First-principles data

At the PET-OMat-S (machine-learned potential) level, AuCu3Al2 [I41/amd] shows a shear modulus (Hill average) of 36.11 GPa, a Young's modulus (Hill average) of 98.84 GPa, an elastic constant C11 of 145.2 GPa, an elastic constant C12 of 129.6 GPa, an elastic constant C13 of 100.8 GPa and an elastic constant C33 of 176.5 GPa.